| Formula | Space group | System | Method | Remark | Result |
|---|---|---|---|---|---|
| trigonal Ga₂O₉V₄ | No. 165 | - | DFT-r2SCAN | the magnetic order is undecided | net spin moment 0.00 μ_B/atom |
| tetragonal Ni₂₁Pt₅Ta₅Te₁₀ | No. 79 | - | DFT-r2SCAN | - | ρ 10.45 g/cm^3; E_hull (compound itself excluded from the hull) 104 meV atom⁻¹; atomisation energy per atom 4.86 eV/atom; electronic density of states at the Fermi level N(E_F) 0.72 per eV per atom |
| triclinic As₂₃MoSe₂₄Te₁₂ | No. 1 | - | DFT-HSE06 | - | calculated bandgap energy 0.76 eV |
| cubic BaPdSi | No. 198 | - | DFT-r2SCAN | - | formation energy from the elements -0.80 eV/atom |
| cubic Cu₄InSc | No. 216 | - | DFT (LDA) | - | ρ 8.42 g/cm^3; electronic density of states at the Fermi level N(E_F) 0.06 per eV per atom |
| tetragonal AlBCdS₄ | No. 82 | - | r²SCAN+rVV10 | - | G-modulus 33 GPa; Young's modulus 83 GPa |
| TaO | Pm-3m | - | DFT-PBEsol | - | net spin moment 0.00 μ_B/atom |
| cubic Ni₅Sn₄Zr₄(100) slab | No. 215 | - | DFT-r2SCAN | - | work function 3.86 eV |
| monoclinic Ni₉O₁₃Rh₂ | No. 12 | - | DFT-r2SCAN | - | ρ 6.62 g/cm^3; E_hull (compound itself excluded from the hull) 110 meV atom⁻¹; atomisation energy per atom 4.74 eV/atom; electronic density of states at the Fermi level N(E_F) 0.25 per eV per atom |
| AuP5O13 | P21 | interstitial H | r²SCAN+rVV10, against HSE06's band edges | - | deepest defect energy level (above the VBM or below the CBM, whichever is closer) 0.75 eV; donor ionisation energy (E_C − E_D) 2.31 eV; acceptor level above the VBM 0.75 eV; E_f(H_i⁺, E_F = E_VBM) 0.49 eV |
| rhombohedral Se₉Ta₄ | No. 160 | scheme: MBD-FI, parts: layers | HSE06+TS (on r²SCAN+D4's structures, with its gain from restacking) | - | exfoliation energy per unit area (HSE06+TS-vdW) 19.7 meV Å⁻² |
| hexagonal CGeMn₂(202̄3) slab | No. 194 | - | DFT-r2SCAN | - | surface energy 1.45 J m-2 |